With r2SCAN, we obtain for Cu2Mg2CaGe2 [#166] a C_abs/V of a small sphere in water (400–700 nm) of 8.7 μm²/μm³ and a C_abs/V of a small sphere in water (700–1350 nm) of 5.3 μm²/μm³. With r²SCAN+rVV10, we obtain for Ag2LiIBr2 [#36] an average volume per atom of 29.7 Å^3/atom. With r2SCAN, we obtain for AlFr2Te3O12 [#166] an occupation n_2p per O atom of 5.0 and a band center ε_2p − E_F of occupied O states of -2.43 eV. With r2SCAN, we obtain for Ir3RhV2 [#65] an average volume per atom of 13.7 Å^3/atom. Calculations on C13H13ClN2O [#2] with r²SCAN+rVV10 yield an average C Bader charge of 0.12 e, an average H Bader charge of 0.23 e, an average O Bader charge of -1.22 e, an average N Bader charge of -1.33 e and an average Cl Bader charge of -0.76 e. Calculations on cubic perovskite caesium magnesium fluoride with r2SCAN yield an electric field gradient (EFG) V_zz at cesium nuclei of 0.00 ×10²¹ V/m², an electric field gradient (EFG) V_zz at magnesium nuclei of 0.00 ×10²¹ V/m², an electric field gradient (EFG) V_zz at fluorine nuclei of 6.86 ×10²¹ V/m² and a F quadrupolar asymmetry parameter η_Q of 0.00. With r2SCAN, we obtain for Rb3ScB2O6 [#164] an occupation n_4p per Rb atom of 5.9, a band center ε_4p − E_VBM of occupied Rb states of -10.05 eV, an occupation n_3d per Sc atom of 1.2, a band center ε_3d − E_VBM of occupied Sc states of -3.33 eV, an occupation n_2p per B atom of 1.1 and a band center ε_2p − E_VBM of occupied B states of -4.32 eV. With r2SCAN, we obtain for ZnAu2SrSi [#119] a bulk modulus B of 82 GPa.